Computed values

Ru(0001) (clean surface), reaction [C5H14NSi]* + HfCp(OMe)3 → OMe* + [C5H14NSi]Hf(C5H5)(OMe)2* (HfCp(OMe)3 = (cyclopentadienyl)trimethoxohafnium) at a full inhibitor layer of (dimethylamino)trimethylsilane (bound by SiMe3(NMe2) → SiC5H14N* + ½ H2; 1.9 per nm²), 1.57 nm² cell, gas at 10 Pa; transition-state theory on r2SCAN+rVV10 (remark: not checked against measurements; an unconfirmed saddle; with estimated vibrations); log10 of the pre-exponential factor for the reaction from the adsorbed state in s⁻¹ at 250 °C: 8.4; base-10 logarithm of the unimolecular rate constant from the adsorbed state in s⁻¹ at 250 °C: -7.7
amorphous SiO₂ with 4.1 OH per 100 Å² of surface, reaction O-H* + Hf(OtBu)4 → O-Hf(OtBu)3* + tBuOH (Hf(OtBu)4 = tetrakis(tert-butoxo)hafnium) at a full inhibitor layer of butylphosphonic acid (bound by BuPO3H2 + OH* → PC4H10O3* + H2O; 3.4 per nm²), less one molecule per cell,, 1.45 nm² cell, gas at 10 Pa; transition-state theory on r2SCAN+rVV10 (remark: not checked against measurements; from a constrained structure, not a true saddle; one patch of a glass that a learned potential made; the slab has a lower form; with estimated vibrations); log10 of the pre-exponential factor for the reaction from the adsorbed state in s⁻¹ at 250 °C: 13.1; base-10 logarithm of the unimolecular rate constant from the adsorbed state in s⁻¹ at 250 °C: -5.1
amorphous Al₂O₃ with 7.2 OH per 100 Å² of surface, reaction O-[C3H9Si]* + Mo(MeCp)(CO)2(NO) → O-Mo(CO)2(NO)* + [C3H9Si]MeCp (Mo(MeCp)(CO)2(NO) = dicarbonyl(methylcyclopentadienyl)(nitrosyl)molybdenum) at a full inhibitor layer of (dimethylamino)trimethylsilane (bound by SiMe3(NMe2) + H* → SiC3H9* + C2H7N; 2.7 per nm²), less one molecule per cell,, 1.11 nm² cell, gas at 10 Pa; transition-state theory on r2SCAN+rVV10 (remark: not checked against measurements; one patch of a glass that a learned potential made; the slab has a lower form; with estimated vibrations); log10 of the pre-exponential factor for the reaction from the adsorbed state in s⁻¹ at 250 °C: 13.1; base-10 logarithm of the unimolecular rate constant from the adsorbed state in s⁻¹ at 250 °C: -18.7
bare TiN(100), reaction [C5H7O2]* + Mo(MeCp)(CO)2(NO) → [C5H7O2]Mo(MeCp)(CO)(NO)* + CO (Mo(MeCp)(CO)2(NO) = dicarbonyl(methylcyclopentadienyl)(nitrosyl)molybdenum) at a full inhibitor layer of acetylacetone (enol) (bound by Hacac → C5H7O2* + ½ H2; 3.4 per nm²), less one molecule per cell,, 1.78 nm² cell, gas at 10 Pa; transition-state theory on r2SCAN+rVV10 (remark: not checked against measurements; an unconfirmed saddle; with estimated vibrations); log10 of the pre-exponential factor for the reaction from the adsorbed state in s⁻¹ at 250 °C: 10.7; base-10 logarithm of the unimolecular rate constant from the adsorbed state in s⁻¹ at 250 °C: -8.0
W(110) (clean surface), reaction [C7H5O]* + HfCp(NMe2)3 → NMe2* + [C7H5O]Hf(C5H5)(NMe2)2* (HfCp(NMe2)3 = (cyclopentadienyl)tris(dimethylamido)hafnium) at a full inhibitor layer of benzaldehyde (bound by benzaldehyde → C7H5O* + ½ H2; 2.0 per nm²), 1.48 nm² cell, gas at 10 Pa; transition-state theory on r2SCAN+rVV10 (remark: not checked against measurements; with estimated vibrations); log10 of the pre-exponential factor for the reaction from the adsorbed state in s⁻¹ at 250 °C: 8.2; base-10 logarithm of the unimolecular rate constant from the adsorbed state in s⁻¹ at 250 °C: -6.9
Cu(111) (clean surface), reaction Hf(NMe2)4 → Hf(NMe2)3* + NMe2* (Hf(NMe2)4 = tetrakis(dimethylamido)hafnium) at a full inhibitor layer of 1,3-dimethylimidazol-2-ylidene (bound by IMe → C5H7N2* + ½ H2; 3.4 per nm²), less one molecule per cell,, 1.48 nm² cell, gas at 10 Pa; transition-state theory on r2SCAN+rVV10 (remark: not checked against measurements; the inhibitors move aside, over an unknown barrier; with estimated vibrations); log10 of the pre-exponential factor for the reaction from the adsorbed state in s⁻¹ at 250 °C: 9.9; base-10 logarithm of the unimolecular rate constant from the adsorbed state in s⁻¹ at 250 °C: -15.9
amorphous Si₂N₂O substrate exposing 1.7 NH₂, 3.4 OH and 3.4 NH sites per square nanometer, reaction O-H* + Ru(tmm)(CO)3 → O-Ru(CO)3(tmm·H)* (Ru(tmm)(CO)3 = tricarbonyl(trimethylenemethane)ruthenium) at a full inhibitor layer of (dimethylamino)trimethylsilane (bound by SiMe3(NMe2) + H* → SiC3H9* + C2H7N; 2.5 per nm²), 1.18 nm² cell, gas at 10 Pa; transition-state theory on r2SCAN+rVV10 (remark: not checked against measurements; from a constrained structure, not a true saddle; its edge-sharing tetrahedra may be unusually reactive; one patch of a glass that a learned potential made; the slab has a lower form; with estimated vibrations); log10 of the pre-exponential factor for the reaction from the adsorbed state in s⁻¹ at 250 °C: 12.9; base-10 logarithm of the unimolecular rate constant from the adsorbed state in s⁻¹ at 250 °C: -22.7
beta-Si₃N₄ (0001) with 6.0 OH and 6.0 NH groups per nm², reaction N-H* + RuO4 → N-RuO3(OH)*, 1.50 nm² cell, gas at 10 Pa; transition-state theory on r2SCAN+rVV10 (remark: this method missed its lab check on sticking probabilities; a lower path may exist; the slab has a lower form; with estimated vibrations); log10 of the pre-exponential factor for the reaction from the adsorbed state in s⁻¹ at 250 °C: 12.3; base-10 logarithm of the unimolecular rate constant from the adsorbed state in s⁻¹ at 250 °C: -8.4